Ge (Fd-3m), Pb_Ge at the (111) extrinsic stacking fault, q = 0 | PBEsol on rescaled r2SCAN geometries (VASP) (remark: not checked against measurements) | segregation energy at the site closest to the fault plane (negative = bound): 0.000 eV | minimum segregation energy among sites near the fault, negative if attractive: -0.040 eV
Br_Si in CoSi(100) (Co/Si-terminated, site depth 0.6 Å), structural relaxation displaces bromine from the site | rev-vdW-DF2 (remark: this method missed its lab check on pure metals) | segregation energy E_seg with respect to the same type of site at a depth of 4.4 Å (negative if this site is favoured): -4.19 eV
Mo(100) with one top-layer Mo atom replaced by Mg | rev-vdW-DF2 (remark: this method missed its lab check on pure metals; reference state: run without spin, though it may be magnetic) | segregation energy E_seg with respect to the same type of site at a depth of 4.6 Å (negative if this site is favoured): -2.64 eV
Si2Ti (Fddd), Zr replacing Ti at a stacking fault with (001) fault plane, fault vector 1/4[110], cell axes ordered b < a < c | RPBE on r2SCAN geometries (remark: not checked against measurements) | segregation energy at the site closest to the fault plane (negative = bound): -0.043 eV | minimum segregation energy among sites near the fault, negative if attractive: -0.063 eV
Ru (P63/mmc), cadmium on a ruthenium site at a coherent twin boundary (CTB) on (10-11) | RPBE on r2SCAN geometries (remark: not checked against measurements) | segregation energy at the smaller site in the fault plane (negative = bound): -0.024 eV | minimum segregation energy among sites near the fault, negative if attractive: -0.256 eV
TiN (Fm-3m), Mn on Ti's site at the top of the slip by 1/2[1-10] on (110) | RPBE on r2SCAN geometries (remark: not checked against measurements) | segregation energy at the site closest to the fault plane (negative = bound): -0.609 eV
Ir (Fm-3m), Mg on Ir's site at the coherent twin boundary on (111) | RPBE on r2SCAN geometries (remark: not checked against measurements) | segregation energy at the site closest to the fault plane (negative = bound): -0.161 eV
Cu (Fm-3m), Bi on Cu's site at the extrinsic stacking fault on (111) | r2SCAN (remark: not checked against measurements) | segregation energy at the site closest to the fault plane (negative = bound): -0.126 eV
Si (P63/mmc), Ga_Si at the (0001) I3 (T2) stacking fault, q = -1 | PBEsol on rescaled r2SCAN geometries (VASP) (remark: not checked against measurements) | segregation energy at the site closest to the fault plane (negative = bound): 0.006 eV
SiC (F-43m), Hf on Si's site at the intrinsic stacking fault on (111), charge 0 | HSE06 on r2SCAN geometries (VASP) (remark: not checked against measurements) | segregation energy at the site closest to the fault plane (negative = bound): -0.212 eV | minimum segregation energy among sites near the fault, negative if attractive: -0.214 eV
Sn in place of one Rh atom 0.8 Å below the Si-terminated MnP-type RhSi(011) surface, axes b < a < c, Sn relaxes off the site | RPBE on rescaled rev-vdW-DF2 geometries (remark: the same calculation in rev-vdW-DF2 missed its lab check on pure metals; reference state: a whole plane shifted sideways, so it may depend on the slab's size) | segregation energy E_seg with respect to the same type of site at a depth of 3.3 Å (negative if this site is favoured): -1.47 eV
Al (Fm-3m), O interstitial at the (111) intrinsic stacking fault | RPBE on rescaled r2SCAN geometries (VASP) (remark: not checked against measurements) | minimum segregation energy over the fault sites (E_seg < 0 when bound): 0.010 eV
P substituting for one Al atom at a depth of 2.9 Å in Al-terminated NiAl(100) | rev-vdW-DF2 (remark: this method missed its lab check on pure metals; reference state: run without spin, though it may be magnetic) | segregation energy E_seg with respect to the same type of site at a depth of 5.7 Å (negative if this site is favoured): 0.10 eV
Ta (Im-3m), Zr on Ta's site at the coherent twin boundary on (112), after sliding sideways from the ideal structure | RPBE on r2SCAN geometries (remark: not checked against measurements) | segregation energy at the site closest to the fault plane (negative = bound): -0.115 eV
GaN (F-43m), Fe_Ga at the (111) intrinsic stacking fault, q = 0 | r2SCAN (remark: not checked against measurements) | segregation energy at the site closest to the fault plane (negative = bound): 0.008 eV | minimum segregation energy among sites near the fault, negative if attractive: -0.003 eV | Δγ per 1% of sites (dilute random solution estimate): 0.2 mJ/m²
ZnSe (F-43m), Br on Se's site at the coherent twin boundary on (111), a rotation twin, charge +1 | PBEsol on r2SCAN geometries (remark: not checked against measurements) | dopant segregation energy at the site closest to the fault plane, taken from the side of the polar fault with the lower dopant energy, negative values meaning segregation is favored: -0.013 eV